DFT results

When diffusion of the pair of substitutional S and a vacancy on Si sites along the Σ11 (113)[1-10] symmetric tilt grain boundary in fluorite NiSi2 is calculated with r²SCAN (remark: not checked against measurements), the segregation energy from the same defect in bulk NiSi2 (negative if bound) is -1.37 eV.